Simulation summary

Task: estimate the ωB97X-D3(BJ) result for the reactant complex of the gas-phase ligand exchange TaH3F2 + AlH3 → TaH4F + AlH2F (singlet).
Answer: ΔS with respect to the free reactants at 298 K and 1 bar -150.1 J/(mol K), tantalum–aluminum interatomic distance for the additional bond joining the reactants 2.81 Å, Mayer bond index of the additional Ta–Al bond joining the two reactants 0.45, hydrogen–aluminum interatomic distance for the additional bond joining the reactants 1.70 Å, Mayer bond index of the additional H–Al bond joining the two reactants 0.44 and total Hirshfeld charge of the reactant 1 fragment 0.06 e

Q: What does optB88-vdW//rev-vdW-DF2 give for the reaction IrCp(CO)2* → Ir(CO)2* + (Cp)* on Ir(111) (remark: the same calculation in rev-vdW-DF2 missed its lab check; an adsorbate's ring lies on the surface, and has nearly left its metal)?
A: The activation energy (E_a) relative to the adsorbed reactant state is 0.43 eV.

Task: estimate the hybrid DFT (HSE06) result for V_As near the Al2O3/As-terminated In0.5Ga0.5As(001) interface (9.7 Å from interface 1 toward the In0.5Ga0.5As bulk, top As-terminated (001) In0.5Ga0.5As/Al2O3 boundary, bonds to 2 Ga + 2 In) (remark: one site in one model).
Answer: spin-only total magnetic moment of the supercell, charge state +2 1 Bohr magnetons, nearest In–In spacing across the vacancy for q = +2 3.87 Å and maximum Hirshfeld spin moment on a single atom (In), charge state +2 0.25 Bohr magnetons

Q: What does r2SCAN ΔSCF on HSE06 geometries give for an O atom (bonded to 1 Zn at 1.95 Å, 1 Ga at 1.97 Å and 1 In at 2.21 Å; 2.9 Å from the defect's centre; 5.4 Å into the amorphous InGaZnO4 from the interface) at interstitial O (charge -2; 6.4 Å into the amorphous InGaZnO4 from the interface) in a stack of amorphous InGaZnO4 capped with amorphous Al2O3 (remark: atoms' shifts narrowly missed their lab check; one small model of the interface; includes a wider rearrangement of the stack)?
A: The XPS binding-energy shift of O 1s from the same atom's defect-free value is -0.83 eV.

Task: estimate the ωB97M-V/C-PCM//B3LYP-D4 result for the Sn-O hydrolysis step in acidic wet etching of SnO2 (modeled by the Sn(OH)3-OSn(OH)3 cluster) with aqueous H3O⁺ (hydrolysis reaction, 6 additional explicit waters, etchant concentration 1 mol/L) (remark: this method missed its lab check; the change with temperature is unreliable; the metal has fewer neighbors than in many solids, so may react far more easily than its film; the metal may hold too few waters; ωB97M-V's barriers on metals are below measured ones; forms with a further bridge, which can be much lower, were left out).
Answer: log₁₀(k_TST/s⁻¹) per bond (80 °C, [etchant] = 1 M) 1.6 and log₁₀(k_TST/s⁻¹) per bond (160 °C, [etchant] = 1 M) 3.6

Q: What does DD-PBE0 give for an O vacancy in amorphous Sn-Zn oxide (Sn:Zn = 1:1) (remark: a learned potential made the glass; not checked against measurements; some of its traps are shallow in r2SCAN, and may ionise in a larger cell)?
A: The std. dev. of the charge-state transition level ε(+2/0) over sites is 0.39 eV, the site-to-site variation (standard deviation) of the +2/0 level, after any energetically favourable hop at each charge is 0.32 eV and the σ_sites of the +2/0 transition level, both charges at a single site is 0.26 eV.

Q: What does r2SCAN+rVV10 give for Pb adatom on free-standing O-doped 1H-MoTe2 monolayer (one upper-face Te replaced by O) (in its adsorbed configuration, reached from the upper face)?
A: The Bader charge on the Pb atom is 0.76 e, the Hirshfeld-partitioned spin magnetization on Pb is 0.37 Bohr magnetons, the total spin moment M_tot is 2 Bohr magnetons, the closest Pb–O distance is 2.28 Å, the closest Pb–Te distance is 3.19 Å and the closest Pb–Mo distance is 3.22 Å.

Task: estimate the r2SCAN+rVV10//rev-vdW-DF2 result for RuOF4* → RuOF3* + F* on Ru(0001) precovered with 15.7 Zn/nm² (supercell area of 1.02 nm²) (remark: the same calculation in rev-vdW-DF2 missed its lab check on clean surfaces' barriers; the barrier may be far too high, as the path may not begin at the reactant's lowest pose; it binds differently on the clean surface).
Answer: transition-state destabilization relative to the clean surface, both energies referenced to the gas (positive = less stable) 1.61 eV